Computed values

Compound & Symmetry & System & Method & Remark & Total spin magnetic moment of the cell [μB] \\
\hline
CrAu8 & I4/mmm & Pd replacing Au (next to 10 Au and 2 Cr), 1 in 24 & DFT-r2SCAN & doubtful & 13.78 \\
zinc metagermanate ilmenite & - & Rh replacing Ge, 1 in 8 & DFT-r2SCAN & - & 1 \\